First-principles data

Formula	Space group	Case	Theory	Remark	Result
diamond cubic silicon	-	nearest-neighbor Zn_{Si}–Crᵢ pair, charge 0, spin 2, about Cs symmetry, nucleus: Zn with 4 Si at 2.28 to 2.53 Å and 1 Cr at 2.45 Å, part of the defect, 2.45 Å from the atom with the most spin	DFT-HSE06	the isotropic part lacks core polarization	isotropic ⁶⁷Zn hyperfine coupling a -2.10 MHz; axial ⁶⁷Zn hyperfine coupling b (A∥ = a + 2b) -1.51 MHz
Sn diffusion along the coincidence interface of Cu(111) with N-terminated WC-type TaN(0001)	-	matched at 4:3 surface cells, rotated by 30°, TaN strained by -0.6% and -0.6%	RPBE	the same calculation in r2SCAN missed its lab check; an idealized interface	segregation energy from its most stable site in bulk Cu (negative if bound) -0.10 eV
TaI₅* + H* → TaI₄* + HI* on TaSi₂(101̄2) (Si termination, precovered with 13.8 H per nm²)	-	simulation cell of 1.53 nm² in the surface plane	optB88-vdW//rev-vdW-DF2	the same calculation in rev-vdW-DF2 missed its lab check on clean surfaces' barriers; the surface itself rearranges; the layer rearranges into a higher form than its reference, and a lower one may exist; the clean surface was searched harder than the layer; only an estimate, as no saddle converged; it binds differently on the clean surface; the clean surface's value is doubtful	energy of the transition state less that on the clean surface, both relative to the gas 1.05 eV
chromium adatom on free-standing single-layer phosphorene	-	-	rev-vdW-DF2	the same atoms are lower as another defect; not checked against measurements	binding energy of the free neutral atom to the sheet (positive if bound) 1.94 eV
monoclinic zirconium dioxide	-	nearest-neighbor C_{O}–Mg_{Zr} pair, charge 0, spin 1, on the O site with 3 Zr at a mean 2.09 Å, about C1 symmetry, nucleus: O with 1 C at 1.32 Å, 1 Mg at 2.16 Å and 2 Zr at 2.21 to 2.75 Å, 1.32 Å from the atom with the most spin	DFT-HSE06	-	net p spin on the atom (in its PAW sphere) 0.208 electrons
bare β-Ga2O3(010)	-	ordered monolayer of the amine C4H11N (R-NH2 → RNH2*, R = butyl), 2.91 molecules per nm², 2 per cell	rev-vdW-DF2	this kind of calculation missed its lab check; includes a rearrangement of the surface	monolayer thickness (from the uncoated surface's top atom to the molecules', not counting H) 4.0 Å
the reaction Si2H6* → 2 SiH3* on Rh(211) precovered with 1.7 hfac per nm²	-	1.78 nm² cell, hfac: hexafluoroacetylacetonate	harmonic transition-state theory on optB88-vdW//rev-vdW-DF2	the same calculation in rev-vdW-DF2 missed its lab check on clean surfaces' barriers; the layer has a lower arrangement that the search missed; the layer rearranges into a higher form than its reference, and a lower one may exist; the search may have missed a lower arrangement of the layer; the path may rise further; only an estimate, as no saddle converged	log10 of the reaction probability per collision from the gas (300 °C, if the layer doesn't block it) -1.9
reaction Al(iPr-amd)I2* → Al(iPr-amd)I* + I* on Al/Cu-terminated θ-CuAl2(101)	-	iPr-amd: N,N'-diisopropylacetamidinate	harmonic transition-state theory on RPBE//rev-vdW-DF2	-	log10 of the backward rate constant in s⁻¹ (300 °C, per site at unit coverages) 7.2; log10 of the reaction probability per collision from the gas (300 °C) -13.7
amorphous Ga-Zn oxide (Ga:Zn = 2:1)	-	O atom (bonded to 2 Ga and 1 Zn; 3.05 Å from the defect) at interstitial H (charge -1; as H on metal; nearest metals Ga at 1.6 Å, Zn at 1.8 Å, Zn at 3.0 Å, Ga at 3.4 Å and Ga at 3.4 Å)	DFT-r2SCAN	not checked against measurements; a learned potential made the glass; usually not the lowest form at this charge; without the cell's charged background, about 0.2 eV higher per unit of positive charge; with the core hole its sign may differ	initial-state O 1s binding-energy shift (relative to its element's mean in the defect-free film) -0.35 eV; initial-state O 1s binding-energy shift (relative to the same atom without the defect) -0.15 eV
(101)-oriented alpha-cristobalite SiO₂ with a silanol number of 4.9 OH/nm2 (all single silanols)	-	reaction O-Sn(NMe2)(OH)2* + H2O → O-Sn(OH)3* + HNMe2 (co-reactant's ligand exchange; following O-H* + Sn(NMe2)4 → O-Sn(NMe2)3* + HNMe2 and then O-Sn(NMe2)3* + H2O → O-Sn(NMe2)2(OH)* + HNMe2 and then O-Sn(NMe2)2(OH)* + H2O → O-Sn(NMe2)(OH)2* + HNMe2; the grafted Sn is bonded to one O of the surface), periodic cell with a 1.63 nm² cross section	RPBE//r²SCAN+rVV10	not checked against measurements	adsorption energy before reaction (negative if bound) -0.17 eV; reaction energy (from the separated reactants to the separated products) -0.24 eV; reaction energy (from the separated reactants to the adsorbed products, before desorption) -0.72 eV; desorption energy of the gaseous product 0.48 eV
LiF (100)	-	ligand transfer F* + HCOOH → HCOO* + HF, which hands HCOO to a top Li atom (originally bonded to 5 F), lateral cell area of 1.18 nm²	rev-vdW-DF2//r²SCAN+rVV10	not checked against measurements	adsorption energy before reaction (negative if bound) -0.56 eV
amorphous indium gallium zinc oxide with an atomic ratio of In:Ga:Zn = 1:4:1	-	O atom (bonded to 3 In and 1 Ga; 3.10 Å from the defect) at an O vacancy holding two H (charge 0; as two H on metals; the missing O was bonded to 1 In, 1 Ga and 2 Zn; nearest metals Zn at 1.9 Å, Zn at 2.0 Å, In at 2.2 Å, Ga at 2.3 Å and Ga at 3.6 Å)	DFT-r2SCAN	such values missed their lab check; a learned potential made the glass; includes a lasting rearrangement of the glass	quadrupole coupling C_Q of ¹⁷O 1.96 MHz; field-gradient asymmetry η 0.31
BaF2(111)	-	reaction Ba(NH3)2* + 2 F* → Ba vacancy + BaF2(NH3)2(g) at a top Ba atom (originally bonded to 7 F), 1.48 nm² cell	r²SCAN+rVV10	not checked against measurements	desorption energy of the etch product 5.51 eV
Σ5 (210)[001] symmetric tilt boundary in fcc Cu containing interstitial B	-	0 K tensile test normal to the grain boundary with no lateral cell relaxation, one B atom for every 0.14 nm² of boundary, 30-site bicrystal model measuring 3.6 Å in its narrowest direction with a boundary every 12 Å	DFT-r2SCAN	not checked against measurements	change in the ideal tensile strength from the clean boundary's 12.9 %
inward diffusion of H at the ferromagnetic Ni(111) surface	-	the most weakly bound atom of an adsorbed layer of 10.5 H atoms/nm² (5 per cell), with the others left on the surface, from its most stable site on the surface to that up to 2.15 Å deep	RPBE on rescaled rev-vdW-DF2 geometries	not checked against measurements	overall barrier (without zero-point energy) 0.76 eV
missing oxygen atom near the interface of o-HfO₂(100) on a-SiO₂	-	layer: amorphous SiO₂, distance from interface 2: 4.6 Å, bonded atoms: 2 Si	TASK	one site in one model; not converged with the cell's size; the same calculation in HSE06 missed its lab check	transition level above valence band of orthorhombic HfO2 (+2/0) 1.55 eV
polar orthorhombic (Pca21) HfO₂ with Ce on 12.5% of the cation sites	-	(111) thin film, in-plane biaxial strain 0%, one Hf₂₈Ce₄O₆₄ quasirandom supercell, homogeneous ferroelectric switching along the Pbcm path in which O²⁻ penetrates the cation planes	r²SCAN+rVV10	not checked against measurements	switching barrier 164.7 meV per formula unit; energy of the reversed state relative to the start, with the dopants left in place -0.3 meV per formula unit; spontaneous polarization (half the charge switched along c) 71.2 μC/cm²; spontaneous polarization (normal to the film) 41.5 μC/cm²
TaP	I41md	free-standing 0.57 nm thick (001) film, 4 atomic layers, unlike faces with the top one Ta-terminated, with 9 O atoms/nm² adsorbed in an ordered layer on the top face, 300 K, current along the more conductive in-plane <100> axis	PBEsol + non-self-consistent spin-orbit coupling on rescaled r²SCAN geometries	not checked against measurements	ballistic conductance per width 4.19 G₀/nm; ballistic conductance per cross-sectional area 0.573 ×10¹⁵ S/m²; ratio to the bulk's ballistic conductance per area 16.0; ratio to the bulk's conductivity (at the same constant relaxation time) 21.4
Ir(111)-(2×2) with 0.25 ML of O in fcc sites	-	C atom (bonded to H, 2 C and Pt; one of 3 alike) of intact adsorbed Pt(MeCp)Me3, coverage 0.98 × 10¹⁴ cm⁻²	RPBE ΔSCF on r²SCAN+rVV10 geometries	not checked against measurements	core-level C 1s binding-energy shift (relative to C bonded to H, 2 C and Pt in gaseous Pt(MeCp)Me3, a mean over 3 such atoms, after adding the adsorbate-free surface's work function) -0.03 eV
antiparallel-stacked PtS₂ bilayer (interlayer sliding, AbC AcB → AbC BaC)	-	2 GPa out-of-plane compression, bottom-to-top site notation, anions capitalized	rev-vdW-DF2	not checked against measurements; this method probably binds layers somewhat too strongly	sliding barrier 42.78 meV per unit cell; sliding barrier per area 3.928 meV/Å²
bare TiN(100)	-	one impact of a neutral 25 eV Xe atom, incident along the normal, aimed at a point 0.1 Å from the highest Ti atom, on a line that passes 0.10 Å from Ti 0.2 Å below the top and 0.10 Å from N 2.2 Å below the top, slab at 0 K, at the moment of the greatest force on the projectile	r²SCAN molecular dynamics	one trajectory, not a mean	force on the projectile 31.1 eV/Å; distance from the projectile to the nearest Ti atom 1.93 Å; depth of the projectile (below the host's highest atom, negative above it) -1.54 Å; kinetic energy of the projectile 10.88 eV
reaction Si₂Cl₆* → SiCl₂SiCl₃* + Cl* on Si-terminated NbSi₂(101̄2) precovered with 7.8 Cl per nm²	-	simulation cell of 1.53 nm² in the surface plane	harmonic transition-state theory on r²SCAN+rVV10//rev-vdW-DF2	the same calculation in rev-vdW-DF2 missed its lab check on clean surfaces' barriers; the surface itself rearranges; the layer rearranges into a lower form than its reference; counts from the reactant's rearranged layer; only an estimate, as no saddle converged; may be too fast, as any rise to the separated fragments isn't counted	log10 of the forward rate constant in s⁻¹ (200 °C) -15.7; log10 of the forward rate constant in s⁻¹ (300 °C) -10.9; log10 of the forward rate constant in s⁻¹ (400 °C) -7.6
clean InN(0001) with a 2×2 In-adatom reconstruction	-	reaction Si2H6(g) → SiH3* + SiH3* (dissociative adsorption; SiH3 goes to the In adatom and SiH3 to the In rest atom) at an adatom and the nearest rest atom (bare In and bare In), 1.30 nm² slab cell	rev-vdW-DF2//r²SCAN+rVV10	not checked against measurements; its electronic state is in doubt; the surface has already gained unpaired spins	adsorption energy before reaction (negative if bound) -0.49 eV
the first intermediate in the aqueous cleavage of the Ge-Si bond of Ge(SiH3)(OH)F-SiH3 (a cluster model of SiGe) by F⁻	-	3 further explicit waters, etchant at 1 mol/L, associative path; at this point: adduct	ωB97M-V/SMD//B3LYP-D4	-	Ge-Si Wiberg bond order (bond to the leaving group) 0.94; intrinsic atomic orbital charge on the central Ge 0.92 e; intrinsic atomic orbital charge on the leaving Si 0.42 e
Ti-for-Mo substitution in amorphous Mo₂C	-	mean value over the sites sampled	RPBE on r²SCAN geometries	not checked against measurements; a learned potential made the glass; sites were chosen for an easy hop of the host's atom	binding energy to a neighbouring Mo vacancy (positive if they attract) 0.09 eV; barrier to hop into a neighbouring Mo vacancy 0.62 eV; activation energy of the vacancy hop relative to Mo's own (barrier difference less binding) -0.45 eV
CH₂C* → CHC* + H* step on Al-terminated D0₂₃-ZrAl₃(110)	-	-	optB88-vdW//rev-vdW-DF2	not checked against measurements	reaction energy (each species adsorbed separately) 0.56 eV
the gas-phase dissociative electron attachment e⁻ + SbH2(NEt2) → SbH2 + NEt2⁻	-	-	ωB97M-V//ωB97X-D3(BJ)	not checked against measurements	thermochemical threshold energy at 0 K 1.30 eV
SrF₂ (111)	-	reaction Sr* + 2 F* + HCOOH(g) → Sr vacancy + SrF(HCOO)(g) + HF(g) at a top Sr atom (originally bonded to 7 F), lateral cell area of 1.29 nm²	RPBE//r²SCAN+rVV10	r2SCAN+rVV10 missed its lab check on which materials etch	overall reaction energy per atom removed 4.77 eV
amorphous Al2O3 with 7.2 F per nm²	-	ligand transfer F* + B(CH3)3 → CH3* + BF(CH3)2, which hands CH3 to a top Al atom (originally bonded to 2 O and 2 F), 1.11 nm² cell	ωB97M-V//r²SCAN+rVV10	r2SCAN+rVV10 missed its lab check on barriers; a more strongly bound state lies off this path; one patch of a glass that a learned potential made; the surface is metastable, as it has a lower form	overall barrier (largest rise from any state to a later one, desorption included) 0.71 eV
reaction Al(C2H5)2(acac)* → Al(C2H5)(acac)* + C2H5* on Al-terminated NiAl(100)	-	acac: acetylacetonate	harmonic transition-state theory on r²SCAN+rVV10//rev-vdW-DF2	the same calculation in rev-vdW-DF2 missed its lab check on barriers	log10 of the forward rate constant in s⁻¹ (200 °C) 9.0; log10 of the forward rate constant in s⁻¹ (300 °C) 9.5; log10 of the forward rate constant in s⁻¹ (400 °C) 9.8; log10 of the backward rate constant in s⁻¹ (300 °C, per site at unit coverages) 2.3; log10 of the reaction probability per collision from the gas (300 °C) 0.0
amorphous In-Ga oxide (In:Ga = 3:1)	-	O atom (bonded to 3 In and 1 Ga; 2.91 Å from the defect) at an O vacancy holding one H (charge +1; as H on metal; the missing O was bonded to 2 In and 2 Ga; nearest metals Ga at 1.9 Å, In at 2.3 Å, Ga at 2.4 Å, In at 2.5 Å and Ga at 3.4 Å)	LAK on r²SCAN geometries	such values missed their lab check; a learned potential made the glass; the structure isn't a minimum in HSE06; includes a lasting rearrangement of the glass; the sign means little, as η is near 1	quadrupole coupling C_Q of ¹⁷O -2.74 MHz
reaction H₂* → 2 H* on Si-terminated tetragonal WSi₂(112) precovered with 12.1 O per nm²	-	simulation cell of 1.24 nm² in the surface plane	harmonic transition-state theory on RPBE//rev-vdW-DF2	the surface itself rearranges; the layer rearranges into a higher form than its reference, and a lower one may exist; the barrier may be too high, as the path starts above the reactants' lowest state; may include a further rebuilding of the surface; the products may have a lower form, or attract	log10 of the backward rate constant in s⁻¹ (300 °C, per site at unit coverages) 4.3